crystal	symmetry	functional	remark	result	experiment
PbAl2TiO6	I-42m	r²SCAN	-	calculated density 6.666 g/cm3; average nearest-neighbor distance ⟨d$_{NN}$⟩ 1.970 Å; a-axis length 5.241 Å; c 7.346 Å; ⟨d⟩ from the Ti site to its 4 NNs 1.995 Å	-
Ga$_{3}$As$_{2}$Sb	P3m1	PBEsol	doubtful	calculated density 5.403 g/cm3	-
Sc$_{2}$In$_{3}$GaN$_{6}$	Cm	PBE	-	calculated density 6.731 g/cm3; average nearest-neighbor distance ⟨d$_{NN}$⟩ 2.223 Å; a-axis length 16.79 Å; b lattice parameter 3.228 Å; c 5.660 Å; conventional-cell β 108.9 degrees	-
ordered Sn$_{0.25}$Si$_{0.75}$O$_{2}$	Immm	PBEsol	-	calculated density 5.113 g/cm3; average nearest-neighbor distance ⟨d$_{NN}$⟩ 1.790 Å; a-axis length 6.120 Å; b lattice parameter 6.248 Å; c 11.24 Å	-
ordered GeSe$_{0.75}$S$_{0.25}$	Cmc2$_{1}$	rev-vdW-DF2	-	calculated density 5.076 g/cm3; average nearest-neighbor distance ⟨d$_{NN}$⟩ 2.525 Å; a-axis length 7.673 Å; b lattice parameter 8.775 Å; c 10.87 Å	-
MgIn	Pm-3m	r²SCAN	-	calculated density 5.066 g/cm3; average nearest-neighbor distance ⟨d$_{NN}$⟩ 3.094 Å; a-axis length 3.573 Å; ⟨d⟩ from the In site to its 8 NNs 3.094 Å	-
ordered YIn$_{0.5}$Al$_{0.5}$N$_{2}$	P2/m	PBEsol	-	calculated density 6.295 g/cm3; average nearest-neighbor distance ⟨d$_{NN}$⟩ 2.250 Å; a-axis length 5.530 Å; b lattice parameter 3.324 Å; c 5.726 Å; conventional-cell β 109.7 degrees	-
AlScN2	P3m1	PBEsol	-	calculated density 4.260 g/cm3; average nearest-neighbor distance ⟨d$_{NN}$⟩ 2.117 Å; a-axis length 3.026 Å; c 14.74 Å; ⟨d⟩ from the Al site to its 6 NNs 2.086 Å	-
lead (Pb)	I4$_{1}$/amd	r²SCAN	-	calculated density 10.71 g/cm3; average nearest-neighbor distance ⟨d$_{NN}$⟩ 3.215 Å; a-axis length 6.210 Å; c 3.333 Å; ⟨d⟩ from the Pb site to its 6 NNs 3.254 Å	Pb (Fm-3m): density = 11340 kg/m³ (sheet)
Nb4CoS8	P63/mmc	PBEsol	-	calculated density 5.344 g/cm3; average nearest-neighbor distance ⟨d$_{NN}$⟩ 2.358 Å; a-axis length 6.565 Å; c 11.44 Å; ⟨d⟩ from the Co site to its 6 NNs 2.291 Å	-
AuInSeTe	R3m	PBEsol	-	calculated density 7.276 g/cm3; average nearest-neighbor distance ⟨d$_{NN}$⟩ 2.627 Å; a-axis length 4.387 Å; c 21.30 Å; average first-shell bond length around the In site 2.567 Å	-
cubic rubidium lead bromide	-	PBE	-	calculated density 4.145 g/cm3; average nearest-neighbor distance ⟨d$_{NN}$⟩ 3.235 Å; a-axis length 5.975 Å; ⟨d⟩ from the Pb site to its 6 NNs 2.987 Å	-
NbSTe	P-3m1	PBE+D3(BJ)	-	calculated density 6.414 g/cm3; average nearest-neighbor distance ⟨d$_{NN}$⟩ 2.563 Å; a-axis length 3.496 Å; c 12.35 Å; ⟨d⟩ from the Nb site to its 6 NNs 2.627 Å	-
BSb$_{3}$As$_{4}$	Amm2	PBEsol	-	calculated density 6.161 g/cm3; average nearest-neighbor distance ⟨d$_{NN}$⟩ 2.406 Å; a-axis length 3.775 Å; b lattice parameter 10.66 Å; c 9.053 Å; ⟨d⟩ from the Sb site to its 4 NNs 2.801 Å	-
Al8NAs4Sb3	P3m1	PBEsol	-	calculated density 3.954 g/cm3; average nearest-neighbor distance ⟨d$_{NN}$⟩ 2.411 Å; a-axis length 4.035 Å; c 26.65 Å; average first-shell bond length around the Al site 2.476 Å	-
rocksalt cadmium telluride	Fm-3m	rVV10	-	calculated density 6.816 g/cm3; average nearest-neighbor distance ⟨d$_{NN}$⟩ 3.081 Å; a-axis length 6.161 Å; ⟨d⟩ from the Cd site to its 3 NNs 3.081 Å	CdTe (F-43m): density = 5.84 g/cm³